Simulation summary

Calculations on Ni2Al (P6422) with r2SCAN meta-GGA yield a ρ_calc of 7.02 g cm⁻³, a formation energy with respect to competing phases of 104 meV atom⁻¹, an atomisation energy per atom of 4.71 eV atom⁻¹ and a D(E_F) of 0.58 per eV per atom.
Calculations on ZrReTc (R3m) with r2SCAN meta-GGA yield a ρ_calc of 12.09 g cm⁻³, an atomisation energy per atom of 6.85 eV atom⁻¹ and a D(E_F) of 1.14 per eV per atom.
In the lab, LiYW2O8 (P2/c) shows a density of 6.73 g/cm³ (wolframite type, single crystal). Calculations on LiYW2O8 (P2/c) with r2SCAN meta-GGA yield a ρ_calc of 6.73 g cm⁻³, a formation energy with respect to competing phases of -13 meV atom⁻¹ and an atomisation energy per atom of 6.45 eV atom⁻¹.
Calculations on CrAsTe3 (Pmc21) with r2SCAN+rVV10 yield a ρ_calc of 6.14 g cm⁻³ and an atomisation energy per atom of 3.10 eV atom⁻¹.
With r2SCAN+rVV10, we obtain for LiClO4·H2O (P1) a ρ_calc of 1.72 g cm⁻³ and an atomisation energy per atom of 3.22 eV atom⁻¹.
With r2SCAN+rVV10, we obtain for Sr2Eu2P2O (I4/mmm) a ρ_calc of 5.29 g cm⁻³, a formation energy with respect to competing phases of -5 meV atom⁻¹, an atomisation energy per atom of 4.51 eV atom⁻¹ and a D(E_F) of 0.08 per eV per atom.
With r2SCAN meta-GGA, we obtain for CaZr(BO3)2 (R-3) a ρ_calc of 3.64 g cm⁻³, a formation energy with respect to competing phases of 9 meV atom⁻¹ and an atomisation energy per atom of 6.89 eV atom⁻¹.
With r2SCAN meta-GGA, we obtain for BaYO(BO3) (P-6m2) a ρ_calc of 4.98 g cm⁻³, a formation energy with respect to competing phases of 53 meV atom⁻¹ and an atomisation energy per atom of 6.67 eV atom⁻¹.
With r2SCAN meta-GGA, we obtain for LaCo3 (R-3m) a ρ_calc of 7.24 g cm⁻³, an atomisation energy per atom of 4.56 eV atom⁻¹ and a D(E_F) of 0.806 per eV per atom.
With r2SCAN meta-GGA, we obtain for Ce2Ir3Si5 (Ibam) a ρ_calc of 9.73 g cm⁻³, a formation energy with respect to competing phases of -32 meV atom⁻¹, an atomisation energy per atom of 6.30 eV atom⁻¹ and a D(E_F) of 0.57 per eV per atom.
Calculations on BaSn(BO3)2 (R-3) with r2SCAN meta-GGA yield a ρ_calc of 4.80 g cm⁻³, a formation energy with respect to competing phases of -22 meV atom⁻¹ and an atomisation energy per atom of 6.08 eV atom⁻¹.
Calculations on S2O7I3Cl3 (P1) with r2SCAN+D4 yield a ρ_calc of 3.05 g cm⁻³ and a formation energy with respect to competing phases of 17 meV atom⁻¹.
Calculations on TbIrGe (Pnma) with DFT (PBE) yield a ρ_calc of 12.30 g cm⁻³, a formation energy with respect to competing phases of -28 meV atom⁻¹ and a D(E_F) of 0.39 per eV per atom.
With r2SCAN meta-GGA, we obtain for Pd2PbSn3 (P-4m2) a ρ_calc of 9.17 g cm⁻³, a formation energy with respect to competing phases of 46 meV atom⁻¹, an atomisation energy per atom of 3.76 eV atom⁻¹ and a D(E_F) of 0.39 per eV per atom.
Calculations on trirutile Li2CrF6 (P42/mnm) with DFT (PBE) yield a ρ_calc of 3.06 g cm⁻³, a formation energy with respect to competing phases of -26 meV atom⁻¹, an atomisation energy per atom of 4.32 eV atom⁻¹ and a D(E_F) of 0.37 per eV per atom.
Experimentally, BiSBr (Pnma) has a density of 6.83 g/cm³ (298 K, X-ray). With r2SCAN+rVV10, we obtain for demicheleite-(Br) (BiSBr) (Pnma) a ρ_calc of 6.49 g cm⁻³, a formation energy with respect to competing phases of -41 meV atom⁻¹ and an atomisation energy per atom of 3.02 eV atom⁻¹.